{"formula": "WO₃", "sg": "P4̄2₁m", "case": "Te_W center, 1/8 substitution", "xc": "r2SCAN meta-GGA", "computed largest eigenvalue gap in the neighborhood of the Fermi level [eV]": 2.002, "computed electronic gap between occupied and empty levels [eV]": 2.002, "measured": "undoped WO3 (γ, monoclinic I): band gap 2.6 eV (298 K)"}
{"formula": "In8PAs6Sb", "sg": "Pmm2", "case": "neutral F interstitial, 32-atom cell", "xc": "HSE06 hybrid DFT", "computed largest eigenvalue gap in the neighborhood of the Fermi level [eV]": 0.281, "computed electronic gap between occupied and empty levels [eV]": 0.000}
{"formula": "RuSn₂", "sg": "I4/mcm", "xc": "PBEsol+DMFT", "largest local d moment surviving at long times in the paramagnet [μB]": 0.117, "largest instantaneous d-shell moment m_inst [μB]": 1.451}
{"formula": "Ba3YSb3", "sg": "C2/c", "case": "neutral Y vacancy, 28-atom cell", "xc": "r2SCAN+SOC", "computed largest eigenvalue gap in the neighborhood of the Fermi level [eV]": 0.648, "computed electronic gap between occupied and empty levels [eV]": 0.000}
{"formula": "BaRh₂In", "sg": "P6₃/mmc", "xc": "HSE06 hybrid DFT", "density of states within about 0.2 eV of the Fermi energy [states/eV per atom]": 0.619}
{"formula": "Li2SiF6", "sg": "P321", "xc": "G0W0+BSE", "lowest direct exciton binding energy [eV]": 2.302, "optical gap (lowest bright exciton) [eV]": 11.70, "n(589 nm) with excitonic effects": 1.367}
{"formula": "Na₃Sn₂F₆Cl", "sg": "R3̄c", "xc": "r2SCAN+rVV10", "remark": "doubtful: it includes the strain energy of another functional's geometry", "heat of formation [eV atom⁻¹]": -2.61}
{"formula": "CaSnO3", "sg": "Cmcm", "xc": "r2SCAN meta-GGA", "effective mass of electrons [m0]": 0.35}
{"formula": "AuCu4Sn3", "sg": "Pmm2", "xc": "SOGGA", "density of states within about 0.4 eV of the Fermi energy [states/eV per atom]": 0.408}
{"formula": "berndtite (SnS₂)", "sg": "P3̄m1", "case": "Se_Sn center, 1/9 substitution", "xc": "r2SCAN+rVV10", "unit-cell parameter a [angstrom]": 3.648, "c-axis length [angstrom]": 5.965, "average distance from the dopant site to its 6 nearest neighbors [angstrom]": 2.546, "relative variation of the volume per atom [%]": -0.714}
{"formula": "WRh2", "sg": "I41/amd", "xc": "r2SCAN+SOC", "heat of formation [eV atom⁻¹]": -0.17}
{"formula": "BaLa5Sb6", "sg": "C2/m", "case": "(010) surface, 20.8 Å film", "xc": "r2SCAN meta-GGA", "remark": "doubtful: the cells may differ in a second way, such as a distortion that only some of them made, so their differences needn't come from the stated change", "γ_surf [J/m²]": 0.91}
{"formula": "HfIr₃B₄", "sg": "P6₃/m", "case": "neutral Hf_Ir center, periodic cell with 32 atoms", "xc": "HSE06 hybrid DFT", "density of states within about 0.4 eV of the Fermi energy [states/eV per atom]": 0.209}
{"formula": "SbAsTe₃", "sg": "Pnma", "xc": "r2SCAN+D3(BJ)", "heat of formation [eV atom⁻¹]": -0.05}
{"formula": "KNa2P", "sg": "Pmmn", "xc": "HSE06 hybrid DFT", "volume [A^3/atom]": 28.1}
{"formula": "L12 TaCo₃", "case": "Sr_Ta center, 1/8 substitution", "xc": "PBEsol+DMFT", "largest local d moment surviving at long times in the paramagnet [μB]": 0.261, "largest instantaneous d-shell moment m_inst [μB]": 1.454}
{"formula": "In₄GaTe₃Se₂", "sg": "Cm", "case": "neutral v_Se center (next to 3 Ga and 3 In), 30-atom cell, μ_i = μ_i(pure element)", "xc": "vdW-DF-cx", "remark": "doubtful: it includes the strain energy of another functional's geometry", "E_f [eV]": 1.33}
{"formula": "Fe₂Ni₃Cu", "sg": "P4/mmm", "case": "(110) slab, 10.5 Å thin film", "xc": "HSE06 hybrid DFT", "remark": "doubtful: it includes the strain energy of another functional's geometry", "γ_surf [J/m²]": 1.74}
{"formula": "Cd₅HgS₂Te₄", "sg": "P3m1", "xc": "r2SCAN meta-GGA", "unit-cell parameter a [angstrom]": 4.488, "c-axis length [angstrom]": 21.92}
{"formula": "wurtz-stannite Cu₂CdSnS₄", "xc": "r2SCAN+D3(BJ)", "computed largest eigenvalue gap in the neighborhood of the Fermi level [eV]": 0.592, "computed electronic gap between occupied and empty levels [eV]": 0.376, "measured": "Cu2CdSnS4 (stannite, I-42m): band gap 1.29 eV (direct)"}
{"formula": "Zr₃Te", "sg": "P4/mmm", "xc": "SevenNet-0 (machine-learned potential)", "bulk elastic modulus [GPa]": 109}
{"formula": "AgAu₃Al₄O₈", "sg": "Imm2", "xc": "revTPSS", "remark": "doubtful: it includes the strain energy of another functional's geometry", "heat of formation [eV atom⁻¹]": -1.92}
{"formula": "ScTiTaO6", "sg": "P42nm", "case": "(100) surface, 7.1 Å film", "xc": "PBEsol+DMFT", "largest local d moment surviving at long times in the paramagnet [μB]": 0.003, "largest instantaneous d-shell moment m_inst [μB]": 1.183}
{"formula": "K₂RuF₂Cl₄", "sg": "C2/m, no. 12", "case": "rubidium substitutional on potassium, substitution level 1/8", "xc": "DFT (PBEsol)", "net spin magnetisation per cell [μB]": 8, "maximum local spin moment [μB]": 1.198}
{"formula": "ZrTiSe₃Te", "sg": "Pm", "xc": "DFT-LDA", "density of states within about 0.4 eV of the Fermi energy [states/eV per atom]": 0.375}
{"formula": "CoPd₈", "sg": "I4/mmm", "xc": "rMS-RPBEl", "density of states within about 0.4 eV of the Fermi energy [states/eV per atom]": 1.116, "spin polarisation near the Fermi level [%]": -17.15, "maximum local spin moment [μB]": 2.299}
{"formula": "Sc₃Se", "sg": "P1", "xc": "r2SCAN meta-GGA", "unit-cell parameter a [angstrom]": 5.439, "unit-cell edge length b [angstrom]": 8.353, "c-axis length [angstrom]": 8.353}
{"formula": "Ba2BiSbO6", "sg": "C2/m", "case": "Zn substituting for Bi, 1 in 4", "xc": "rev-vdW-DF2", "remark": "doubtful: it includes the strain energy of another functional's geometry", "substitution energy [eV]": 0.65}
{"formula": "SrPdF6", "sg": "R-3", "case": "O substituting for F, 1 in 24", "xc": "SevenNet-l3i5 (machine-learned potential)", "substitution energy [eV]": 2.89}
{"formula": "KNa2Ag3P2", "sg": "R-3m", "case": "Ni substituting for Ag, 1 in 12", "xc": "r2SCAN meta-GGA", "net spin magnetisation per cell [μB]": 1, "maximum local spin moment [μB]": 0.758}
{"formula": "In₅AlPSb₅", "sg": "P1", "case": "neutral Oᵢ center, 36-atom cell, μ_i = μ_i(pure element)", "xc": "r2SCAN+D3(BJ)", "E_f [eV]": -2.33}
{"formula": "La₃TiAl₂O₉", "sg": "Cmmm", "case": "neutral v_La center (site 2 of 2), periodic cell with 30 atoms", "xc": "r2SCAN meta-GGA", "average outward relaxation of the first-neighbor shell around the defect [angstrom]": 0.103, "maximum change in position of a host atom [angstrom]": 0.188}